DFT results

r2SCAN ΔSCF run on amorphous InGaZnO4, metal atom (of those within 4 Å) whose 1s level changes most at an O vacancy (charge +2) (remark: not checked against measurements; a learned potential made the glass; without the cell's charged background, about 0.2 eV higher per unit of positive charge; some sites include a lasting rearrangement of the glass) finished: Zn 2p XPS binding-energy shift from the element's average in the defect-free film (mean over the 20 sites 4-fold coordinated by O) = 0.35 eV